Calculated properties

Task: estimate the r²SCAN on HSE06 geometries result for an oxygen divacancy (V_O–V_O) in hafnon (HfSiO4) (charge -1, spin 1/2, about C1 symmetry, nucleus: Si with 3 O at 1.68 to 1.70 Å, 2.75 Å from the atom with the most spin) (remark: this charge is never the stable one; the isotropic part lacks core polarization).
Answer: isotropic HFCC of ²⁹Si -14.0 MHz and ²⁹Si anisotropic hyperfine parameter b (with A∥ = a + 2b) -6.86 MHz

Q: What does r²SCAN+rVV10//rev-vdW-DF2 give for HCO* ⟶ CH* + O* at the Si-terminated (011) facet of PtSi (lattice constants b < a < c) (remark: not checked against measurements; the surface itself rearranges)?
A: The ΔE_rxn (species adsorbed separately) is 0.06 eV.

Task: estimate the r²SCAN + T-matrix and Boltzmann transport result for B-site Cu in zinc-blende BAs (BTE-RTA, T = 300 K, q = -2, n_def = 1e20 cm⁻³, carrier-phonon scattering not included) (remark: this method missed its lab check on dopants that give free carriers).
Answer: phonon frequency at 50% thermal conductivity accumulation 3.1 THz and phonon mean free path Λ corresponding to a normalized cumulative thermal conductivity of 50% 200 nm

Q: What does r²SCAN+rVV10 give for Zr(NMe2)4 adsorbed on bare Cu(111) (coverage 0.67 per nm², intact)?
A: The shortest adsorbate–surface Zr–Cu distance is 3.04 Å, the shortest adsorbate–surface N–Cu distance is 2.15 Å, the maximum adsorption-induced Zr–N bond length change is 0.100 Å and the maximum adsorption-induced C–N bond length change is 0.022 Å.

Q: What does B2GP-PLYP-D3(BJ)//ωB97X-D3(BJ) give for the gas-phase dissociative electron attachment e⁻ + WOF4(OMe2) → WOF3(OMe2) + F⁻ (remark: not checked against measurements)?
A: The thermochemical onset at 0 K is 1.84 eV.

Task: estimate the r²SCAN+rVV10 result for the etch step H2O2(g) → OH (on the site's neighbour Si) + OH (on the site's own Si), with the surface's Si-Si parted (the first reaction of H2O2 near the Si-O back bond of (*O)2(*SiH)SiH; O inserted in two of its back bonds) on silicon (100) surface in the 2×1 reconstruction with one hydrogen atom at each end of every dimer (simulation box with 1.18 nm² in-plane area) (remark: this method missed its lab check on barriers; another bond may react more easily).
Answer: activation barrier relative to the adsorbed reactants 0.47 eV, transition-state energy minus the sum of the isolated reactant energies 0.13 eV, energy barrier for the reverse reaction 6.17 eV and overall activation barrier ΔE‡ (largest uphill difference between any state and a subsequent one) 0.47 eV

Task: estimate the r²SCAN on r²SCAN+rVV10 geometries result for a C atom (in C12H33N4Ti; bonded to 3 H and N; one of 4 alike) of reacted Ti(NEtMe)4 (turned into C12H33N4Ti (with H from the slab, on O)) on α-cristobalite SiO2(101) surface with 4.9 single silanol groups per nm² (adsorption density 0.61 nm⁻²) (remark: other products may be lower).
Answer: ground-state QTAIM charge of C 0.38 e, C Bader charge (core-hole state, incl. hole charge) -0.73 e, change in adsorbate Bader electron population from the ground state to the core-hole state (overestimates electron transfer) 0.11 and spread of the C 1s initial-state shifts across like atoms (highest minus lowest) 0.52 eV

Q: What does r²SCAN give for dissolved Ru in ZrN (Fm-3m) (rich limits set by the pure elements or spontaneous vacancies, ignoring other compounds) (remark: this method missed its lab check)?
A: The equilibrium activation energy for diffusion by the N vacancy mechanism, relative to its most stable site (Zr-rich limit) is 3.10 eV and the activation energy for N-vacancy-mediated diffusion at equilibrium under N-rich conditions, referenced to the most stable site is 8.94 eV.

Task: estimate the rev-vdW-DF2 result for adsorbed I atom on I-precovered Rh(111), precoverage 6.0 × 10¹⁴ cm⁻² (slab area 1.01 × 10⁻¹⁴ cm² per cell).
Answer: shortest I-Rh distance (adsorbate I, surface Rh) 2.63 Å

Task: estimate the GGA-PBEsol result for monoclinic (P21/c) ZrO2 with La on 6.25% and Gd on 6.25% of cation sites and compensating vacancies on 3.12% of O sites (stress-free, Zr28La2Gd2O62 SQS supercell, one configuration) (remark: not checked against measurements).
Answer: smallest of the three pseudocubic lattice parameters 5.183 Å, b_pc (a_pc ≤ b_pc ≤ c_pc) 5.245 Å and longest pseudocubic lattice parameter 5.321 Å

Task: estimate the r²SCAN result for a vacant C site near the SiO2/4H-SiC interface, SiO2 on both polar faces (C-terminated (000-1) 4H-SiC/SiO2 interface 2, site 0.6 Å from it on the 4H-SiC side, bonded to 4 Si) (remark: one site in one model; the same calculation in HSE06 missed its lab check).
Answer: (0/-1) charge transition level above the VBM of 4H-SiC 2.47 eV

Task: estimate the RPBE on rescaled r²SCAN geometries result for a freestanding (001) thin film (t = 0.64 nm) of orthorhombic titanium silicide TiSi2 (Fddd, No. 70) (axes chosen so that a < b < c, 3-atomic-layer slab, ordered chlorine overlayer on the upper surface, coverage 5.1 atoms nm⁻², 300 K, current in the [100] direction) (remark: not checked against measurements).
Answer: ballistic conductance normalised to width 4.52 G₀/nm, ballistic Landauer conductance per cross-sectional area G/A 0.542 ×10¹⁵ S/m², per-area ballistic conductance ratio (G/A)/(G/A)_bulk 0.820, electrical conductivity normalized to the bulk value for the same constant relaxation time 0.370 and G_bal/G_bal,clean along the same crystal direction 0.873